Simulation summary

4H-SiC in P63mc, Cl on C's site next to Ti on Si's site, 4H polytype, charge +2, spin 1/2, on the quasi-cubic site of C and the quasi-cubic site of Si, about Cs symmetry, nucleus: C with 3 Si at 1.82 to 1.85 Å and 1 Ti at 2.03 Å, 2.03 Å from the atom with the most spin, mean of 2 alike / r2SCAN on HSE06 geometries (remark: in a test radical the isotropic part was over 25% off the all-electron value) / ¹³C Fermi contact term a -5.30 MHz / ¹³C anisotropic hyperfine parameter b (A∥ = a + 2b) 2.71 MHz